First-principles data

| Compound | Functional | Remark | Result |
|---|---|---|---|
| Ni single atom on freestanding 1H-MoS₂ (monolayer) with a 21.8° tilt grain boundary of 5-7 dislocation cores and S-S bonds | HSE06+rVV10 on r²SCAN+rVV10 geometries | not checked against measurements; a trap on the path costs more to leave; leaving the opening costs more | barrier to pass through the sheet from where it lands 0.36 eV |
| one Ag atom on free-standing monolayer 1T-PtS2 with one S vacancy in the upper face | HSE06+rVV10 on r²SCAN+rVV10 geometries | not checked against measurements | barrier to pass through the sheet from where it lands (from above) 3.26 eV; barrier to pass through the sheet from where it lands (from below) 2.50 eV |
| isolated Au atom on substrate-free 1H-MoS₂ single layer with two side-by-side through-thickness S divacancies | HSE06+rVV10 on r²SCAN+rVV10 geometries | not checked against measurements; leaving the opening costs more | barrier to pass through the sheet from where it lands 2.06 eV |
| one Cu atom on free-standing monolayer 1H-TaS2 with O in place of one S of the upper face | r²SCAN+rVV10 on rev-vdW-DF2 geometries | not checked against measurements; noisy, as this method makes the sheet falsely magnetic | barrier to pass through the sheet from where it lands (from above) 2.51 eV; barrier to pass through the sheet from where it lands (from below) 2.93 eV |
| single Mo atom on freestanding 1H-TaS₂ monolayer with an S divacancy formed by removing the top and bottom S atoms of one column | r²SCAN+rVV10 on rev-vdW-DF2 geometries | not checked against measurements; noisy, as this method makes the sheet falsely magnetic | barrier to pass through the sheet from where it lands 2.56 eV |
| one Bi atom on free-standing pristine monolayer 1H-NbS2 | r²SCAN+rVV10 on rev-vdW-DF2 geometries | not checked against measurements; noisy, as this method makes the sheet falsely magnetic | barrier to pass through the sheet from where it lands 5.56 eV |
| single Ti atom on unsupported 1H-phase TaS₂ monolayer with one substitutional O at an upper-face S site | RPBE on rev-vdW-DF2 geometries | not checked against measurements | barrier to pass through the sheet from where it lands (from above) 3.39 eV; barrier to pass through the sheet from where it lands (from below) 3.09 eV |
| lone Bi atom on free-standing graphene with a six-atom hole made by deleting a single ring | rev-vdW-DF2 on r²SCAN+rVV10 geometries | not checked against measurements; the top is a crossing of two electronic states; assumes that the spin changes freely; leaving the opening costs more | barrier to pass through the sheet from where it lands 0.49 eV |
| isolated Mg atom on unsupported graphene with a divacancy whose rim has 4 C sites occupied by O | r²SCAN+rVV10 | not checked against measurements; the top is a crossing of two electronic states; may not be converged; leaving the opening costs more | barrier to pass through the sheet from where it lands 0.10 eV |
| one Hf atom on free-standing monolayer 1H-WS2 with a vacancy of one W and three of its S neighbours (cut from the upper face) | r²SCAN+rVV10 | not checked against measurements; the atom falls into the opening, which then holds it; a hop in from further out wasn't calculated; leaving the opening costs more | barrier to pass through the sheet from where it lands (from above) 0.00 eV; barrier to pass through the sheet from where it lands (from below) 0.00 eV |
| lone tungsten atom on a free-standing one-layer 1T-PtS₂ membrane with two S vacancies, one in each face and as near each other as possible | rev-vdW-DF2 on r²SCAN+rVV10 geometries | not checked against measurements; the empty opening is metastable; a trap on the path costs more to leave | barrier to pass through the sheet from where it lands 0.10 eV |
| single Li atom on freestanding graphene containing a 21.8° tilt grain boundary composed of 5-7 rings | r²SCAN+rVV10 | not checked against measurements | barrier to pass through the sheet from where it lands 3.41 eV |
| one K atom on free-standing monolayer h-BN with a single B vacancy whose 3 rim atoms are replaced by O | rev-vdW-DF2 on r²SCAN+rVV10 geometries | not checked against measurements | barrier to pass through the sheet from where it lands 6.18 eV |
| one Cr atom on a free-standing pristine MoSe₂ monolayer with the trigonal prismatic 1H structure | rev-vdW-DF2 on r²SCAN+rVV10 geometries | not checked against measurements; assumes that the spin changes freely | barrier to pass through the sheet from where it lands 1.15 eV |
| single Co atom on freestanding 1H-WS₂ monolayer with two adjacent S vacancies in the top S layer | HSE06+rVV10 on r²SCAN+rVV10 geometries | not checked against measurements | barrier to pass through the sheet from where it lands (from above) 3.72 eV; barrier to pass through the sheet from where it lands (from below) 2.43 eV |
| isolated Ta atom on suspended pristine single-layer h-BN | rev-vdW-DF2 on r²SCAN+rVV10 geometries | not checked against measurements; assumes that the spin changes freely | barrier to pass through the sheet from where it lands 3.43 eV |
| one Mo atom on free-standing graphene with a divacancy whose 4 rim atoms are each terminated by one H | r²SCAN+rVV10 | not checked against measurements; a trap on the path costs more to leave | barrier to pass through the sheet from where it lands 2.26 eV |
| lone zirconium adatom on suspended monolayer graphene with a carbon monovacancy | rev-vdW-DF2 on r²SCAN+rVV10 geometries | not checked against measurements; leaving the opening costs more | barrier to pass through the sheet from where it lands 5.02 eV |
| one Sb atom on free-standing pristine monolayer 1T-ZrS2 | HSE06+rVV10 on r²SCAN+rVV10 geometries | not checked against measurements | barrier to pass through the sheet from where it lands 2.73 eV |
| one Br atom on free-standing monolayer h-BN with a four-atom hole (one N and its three neighbours) whose 6 rim atoms are replaced by O | RPBE-D3(0) on r²SCAN+rVV10 geometries | r2SCAN+rVV10 missed the one such barrier measured; the atom probably desorbs more easily than it passes; partly strain, at r2SCAN+rVV10's lattice constant | barrier to pass through the sheet from where it lands 1.96 eV |
| one Ni atom on free-standing graphene with a divacancy whose 4 rim atoms are replaced by O | r²SCAN+rVV10 | not checked against measurements; the atom falls into the opening, which then holds it; a hop in from further out wasn't calculated; leaving the opening costs more | barrier to pass through the sheet from where it lands 0.00 eV |
| single Nb atom on freestanding graphene containing a 21.8° tilt grain boundary composed of 5-7 rings | rev-vdW-DF2 on r²SCAN+rVV10 geometries | not checked against measurements | barrier to pass through the sheet from where it lands 3.92 eV |
| one Ni atom on free-standing monolayer 1H-MoTe2 with one Mo vacancy | RPBE on r²SCAN+rVV10 geometries | not checked against measurements; a trap on the path costs more to leave; assumes that the spin changes freely; this method shows no barrier at that structure | barrier to pass through the sheet from where it lands -0.01 eV |
| one Au atom on a free-standing pristine TiS₂ monolayer with the octahedral 1T structure | r²SCAN+rVV10 | not checked against measurements | barrier to pass through the sheet from where it lands 2.03 eV |